Crystal & Symmetry & Case & Functional & Result \\
\hline
UCs2I5Br & No. 107 & - & PBEsol & density 5.118 g/cm³; mean distance to the nearest neighbour 3.169 Å; lattice constant a 8.308 Å; lattice constant c 11.45 Å; mean distance from Br to its nearest neighbour 2.723 Å; mean distance from I to its nearest neighbour 2.978 Å \\
V3Mo & Immm & (100) surface, 9.0 Å film & PBEsol & surface energy 3.16 J/m2 \\
CoFe2Sr3O9 & No. 164 & Sr-site Ta (site 1 of 2), 1 out of 9 & mBEEF & density of states within about 0.4 eV of the Fermi level 0.207 states/eV per atom; spin polarisation near the Fermi level 1.95 %; net spin moment of the cell 24 μB; largest spin moment on one atom 3.255 μB \\
CuNpPO & No. 129 & neutral missing O atom, 32 atoms/cell & r²SCAN & density of states within about 0.4 eV of the Fermi level 0.361 states/eV per atom; spin polarisation near the Fermi level 83.90 %; net spin moment of the cell 26.19 μB; largest spin moment on one atom 3.364 μB \\